Simulation summary

orthorhombic HfNF (Fmmm)
functional: r2SCAN+rVV10
formation energy: -2.88 eV/atom

orthorhombic KBaBN₂ (Cmcm)
functional: r²SCAN
formation energy: -0.97 eV/atom

tetragonal LiNb₃O₄ (P4̄m2)
functional: r²SCAN
formation energy: -1.87 eV/atom

cubic Ba₂NiThO₆ (Fm3̄m)
functional: r2SCAN+U
formation energy: -2.73 eV/atom

rhombohedral Ba₃Gd₄O₉ (R3)
functional: r²SCAN
formation energy: -3.37 eV/atom

cubic Rb₂TaSbO₆ (Fm3̄m)
functional: r²SCAN
formation energy: -2.24 eV/atom

orthorhombic Cr₃AlB₄ (Pmmm)
functional: r²SCAN
formation energy: -0.38 eV/atom

trigonal NaGe₂AsCl₁₄ (P3̄1c)
functional: vdW-DF-cx
formation energy: -1.00 eV/atom

KNaRu3As3 (P4mm)
functional: GGA-PBEsol
formation energy: -0.35 eV/atom

PaAs (Fm-3m)
functional: GGA-PBE
formation energy: -1.07 eV/atom

cubic LuMoRu₂ (Fm3̄m)
functional: r2SCAN+rVV10
formation energy: -0.10 eV/atom

orthorhombic Na₃ErCl₆ (Fddd)
functional: r2SCAN+rVV10
formation energy: -2.36 eV/atom

orthorhombic NbCoP (Pnma)
functional: r²SCAN
formation energy: -0.88 eV/atom

monoclinic CoRh₃O₆ (P2₁)
functional: r²SCAN
formation energy: -0.97 eV/atom

UAl3 (Pm-3m)
functional: r²SCAN
formation energy: -0.28 eV/atom
expt.: formation enthalpy = -27.3 kcal/mol (298 K)

rhombohedral Ac₂AsTe (R3̄m)
functional: r²SCAN
formation energy: -1.84 eV/atom

hexagonal YNbN₂ (P6₃/mmc)
functional: GGA-PBE
formation energy: -1.44 eV/atom

BaMn2Al9 (P6/mmm)
functional: r²SCAN
formation energy: -0.22 eV/atom

rhombohedral LiSc₂Po₂Te₂ (R3̄m)
functional: r2SCAN+rVV10
formation energy: -1.09 eV/atom

rhombohedral Ba₆TeO₆(O₂)₃ (R3̄)
functional: r²SCAN
formation energy: -2.15 eV/atom

tetragonal PbBiO₂I (I4mm)
functional: rev-vdW-DF2
formation energy: -1.18 eV/atom

monoclinic Pt₇AuO₁₆ (C2/m)
functional: r²SCAN
formation energy: -0.52 eV/atom

orthorhombic MnNiCu (Imm2)
functional: r²SCAN
formation energy: -0.10 eV/atom

orthorhombic Rb₂Zn₃O₄ (Ibam)
functional: r2SCAN+rVV10
formation energy: -1.59 eV/atom

La2Pd2Pb (P4/mbm)
functional: r²SCAN
formation energy: -0.91 eV/atom

monoclinic ordered ZrI₀.₂₅Cl₀.₇₅ (Pm)
functional: optB86b-vdW
formation energy: -1.26 eV/atom

orthorhombic V₃CrB₄ (Amm2)
functional: r²SCAN
formation energy: -0.79 eV/atom

tetragonal KNa₅O₃ (P4/nmm)
functional: r²SCAN
formation energy: -1.32 eV/atom

monoclinic RaBeSe₂ (C2/c)
functional: r2SCAN+rVV10
formation energy: -1.56 eV/atom

tetragonal LaPd₂Ge₂ (I4/mmm)
functional: r²SCAN
formation energy: -0.89 eV/atom

rhombohedral Pd₃Tl (R3̄m)
functional: r²SCAN
formation energy: -0.23 eV/atom

monoclinic TiP₂O₇ (P2₁)
functional: r2SCAN+rVV10
formation energy: -2.71 eV/atom